Calculated properties

compound; method; remark; result
single Fe adatom at a close-packed step on vicinal Rh(100); transition-state theory on r²SCAN+rVV10 with PBEsol's prefactor; "this method missed its lab check on barriers; the program warned about an electronic state; the slab's magnetism may be an artefact"; "Γ_hop per path for step descent at 25 °C 7.3e-11 s⁻¹; Γ_hop per path for step descent at 100 °C 2.7e-06 s⁻¹; Γ_hop per path for step descent at 250 °C 0.43 s⁻¹; Γ_hop per path for step descent at 400 °C 330 s⁻¹"
a single Au adatom at a B step (with a triangular microfacet) of Hf(0001); transition-state theory on r²SCAN+rVV10 with PBEsol's prefactor; "this method missed its lab check on barriers; the slab's magnetism may be an artefact"; "Γ_hop per path for step descent at 25 °C 4.6 s⁻¹; Γ_hop per path for step descent at 100 °C 970 s⁻¹; Γ_hop per path for step descent at 250 °C 430000 s⁻¹; Γ_hop per path for step descent at 400 °C 1.3e+07 s⁻¹"
a single Ta adatom at a close-packed step of Nb(110); transition-state theory on r²SCAN+rVV10 with PBEsol's prefactor; "this method missed its lab check on barriers; the slab's magnetism may be an artefact"; "Γ_hop per path for step descent at 25 °C 3.1e-19 s⁻¹; Γ_hop per path for step descent at 100 °C 4.7e-13 s⁻¹; Γ_hop per path for step descent at 250 °C 5.2e-06 s⁻¹; Γ_hop per path for step descent at 400 °C 0.042 s⁻¹"
single Ir adatom at an Ta-substituted B-type step of Ir(111), with every second edge atom replaced by Ta; transition-state theory on r²SCAN+rVV10; "this method missed its lab check on barriers; the added element's arrangement is assumed"; "Γ_hop per path for step descent at 25 °C 65000 s⁻¹; Γ_hop per path for step descent at 100 °C 2.1e+06 s⁻¹; Γ_hop per path for step descent at 250 °C 1.1e+08 s⁻¹"
single Ti adatom at a close-packed step on vicinal V(110); transition-state theory on PBEsol; the same calculation in r2SCAN+rVV10 missed its lab check on barriers; "Γ_hop per path for step descent at 25 °C 1.2e-07 s⁻¹; Γ_hop per path for step descent at 100 °C 0.00094 s⁻¹; Γ_hop per path for step descent at 250 °C 27 s⁻¹; Γ_hop per path for step descent at 400 °C 8000 s⁻¹"
single Bi adatom at a close-packed step on vicinal Ta(110); transition-state theory on RPBE with PBEsol's prefactor; the same calculation in r2SCAN+rVV10 missed its lab check on barriers; "Γ_hop per path for step descent at 25 °C 0.32 s⁻¹; Γ_hop per path for step descent at 100 °C 110 s⁻¹; Γ_hop per path for step descent at 250 °C 87000 s⁻¹; Γ_hop per path for step descent at 400 °C 3.5e+06 s⁻¹"
adsorbed Hf monomer at a type-B step (triangular microfacet) on Pd(111); transition-state theory on PBEsol; "the same calculation in r2SCAN+rVV10 missed its lab check on barriers; the adatom is metastable, as it's lower once it enters or rearranges the surface; the program warned about an electronic state"; "Γ_hop per path for step descent at 25 °C 1.7e-10 s⁻¹; Γ_hop per path for step descent at 100 °C 4.1e-06 s⁻¹; Γ_hop per path for step descent at 250 °C 0.41 s⁻¹; Γ_hop per path for step descent at 400 °C 240 s⁻¹"
single Al adatom at an A-type step on Al(111) with 50% In in the edge row, at every other site; transition-state theory on PBEsol with r²SCAN+rVV10's prefactor; "the same calculation in r2SCAN+rVV10 missed its lab check on barriers; the adatom is metastable, as it's lower once it enters or rearranges the surface; the added element's arrangement is assumed"; "Γ_hop per path for step descent at 25 °C 310 s⁻¹; Γ_hop per path for step descent at 100 °C 35000 s⁻¹; Γ_hop per path for step descent at 250 °C 7.5e+06 s⁻¹; Γ_hop per path for step descent at 400 °C 1.5e+08 s⁻¹"
lone In adatom at a square-microfaceted A step on Os(0001); transition-state theory on RPBE with r²SCAN+rVV10's prefactor; the same calculation in r2SCAN+rVV10 missed its lab check on barriers; "Γ_hop per path for step descent at 25 °C 2e+09 s⁻¹; Γ_hop per path for step descent at 100 °C 6.4e+09 s⁻¹; Γ_hop per path for step descent at 250 °C 2.3e+10 s⁻¹"
lone Mo adatom at a square-microfaceted A step on Au(111); transition-state theory on r²SCAN+rVV10; "this method missed its lab check on barriers; the adatom is metastable, as it's lower once it enters or rearranges the surface"; "Γ_hop per path for step descent at 25 °C 500000 s⁻¹; Γ_hop per path for step descent at 100 °C 1e+07 s⁻¹; Γ_hop per path for step descent at 250 °C 3.3e+08 s⁻¹; Γ_hop per path for step descent at 400 °C 2.2e+09 s⁻¹"
lone Ti adatom at a square-microfaceted A step on Zr(0001); transition-state theory on RPBE with PBEsol's prefactor; "the same calculation in r2SCAN+rVV10 missed its lab check on barriers; functionals disagree on its spin; the slab's magnetism may be an artefact"; "Γ_hop per path for step descent at 25 °C 470 s⁻¹; Γ_hop per path for step descent at 100 °C 34000 s⁻¹; Γ_hop per path for step descent at 250 °C 4.5e+06 s⁻¹; Γ_hop per path for step descent at 400 °C 6.7e+07 s⁻¹"
lone Sn adatom at a square-microfaceted A step on Ni(111); transition-state theory on RPBE; the same calculation in r2SCAN+rVV10 missed its lab check on barriers; "Γ_hop per path for step descent at 25 °C 130000 s⁻¹; Γ_hop per path for step descent at 100 °C 3.3e+06 s⁻¹; Γ_hop per path for step descent at 250 °C 1.2e+08 s⁻¹; Γ_hop per path for step descent at 400 °C 9.4e+08 s⁻¹"
lone Sb adatom at a square-microfaceted A step on Pt(111); transition-state theory on PBEsol; the same calculation in r2SCAN+rVV10 missed its lab check on barriers; "Γ_hop per path for step descent at 25 °C 91 s⁻¹; Γ_hop per path for step descent at 100 °C 11000 s⁻¹; Γ_hop per path for step descent at 250 °C 2.6e+06 s⁻¹; Γ_hop per path for step descent at 400 °C 5.5e+07 s⁻¹"
lone Ir adatom at a square-microfaceted A step on Ag(111); transition-state theory on RPBE with r²SCAN+rVV10's prefactor; "the same calculation in r2SCAN+rVV10 missed its lab check on barriers; the adatom is metastable, as it's lower once it enters or rearranges the surface"; "Γ_hop per path for step descent at 25 °C 0.036 s⁻¹; Γ_hop per path for step descent at 100 °C 21 s⁻¹; Γ_hop per path for step descent at 250 °C 32000 s⁻¹; Γ_hop per path for step descent at 400 °C 1.8e+06 s⁻¹"
lone W adatom at a square-microfaceted A step on Cu(111); transition-state theory on r²SCAN+rVV10; "this method missed its lab check on barriers; the adatom is metastable, as it's lower once it enters or rearranges the surface"; "Γ_hop per path for step descent at 25 °C 0.15 s⁻¹; Γ_hop per path for step descent at 100 °C 61 s⁻¹; Γ_hop per path for step descent at 250 °C 60000 s⁻¹; Γ_hop per path for step descent at 400 °C 2.7e+06 s⁻¹"